Computed values

With MACE-MPA-0 (machine-learned potential), we obtain for CuAuSn (space group I4/mmm) (remark: without LO-TO splitting) a highest zone-center phonon of 159 cm⁻¹.
With r²SCAN, we obtain for ZrRhPdAg (space group Pmmm) a formation energy of -0.59 eV per atom.
With r²SCAN, we obtain for D022 VPd$_{3}$ (+1.5% [100]/[001] shear strain) a density of states within about 0.2 eV of the Fermi level of 0.813 states/eV per atom, a mean Fermi velocity of 3.339 10⁵ m/s, a spin polarisation near the Fermi level of 42.33 %, a largest spin moment on one atom of 1.469 μB, an energy relative to the unstrained cell of 1.164 meV/atom and a shear stress of 1.711 GPa.
Calculations on Ti$_{3}$In (space group P4/mmm) with MS-PBEl yield a density of states within about 0.2 eV of the Fermi level of 0.938 states/eV per atom and a mean Fermi velocity of 2.591 10⁵ m/s.
With GGA-PBEsol, we obtain for Cu2AgC3N3S3 (space group Cm) an electron effective mass of 0.57 electron masses.
With GGA-PBEsol, we obtain for TaCuZn$_{2}$ (space group P4/mmm) an elastic Debye temperature of 343.4 K.
Calculations on GaAlPSb (space group R3m) with HSE yield an electron effective mass of 0.31 electron masses.
With PET-OMAD-S (machine-learned potential), we obtain for Ta$_{2}$TiC$_{3}$ (space group I4/mmm) an elastic constant C44 of 129.2 GPa, a Poisson's ratio (Hill average) of 0.256, a longitudinal speed of sound in a polycrystal of 6.678 km/s, a transverse speed of sound in a polycrystal of 3.825 km/s and an elastic Debye temperature of 575.5 K.